DFT results

* amorphous InGaZnO4 of low density (5.53 g/cm³), O atom (bonded to 1 In and 3 Zn at 1.99 to 2.15 Å), defect-free, quenched sample 5: r²SCAN with semicore states (remark: such values missed their lab check; a learned potential made the glass) NQCC C_Q for ¹⁷O -2.48 MHz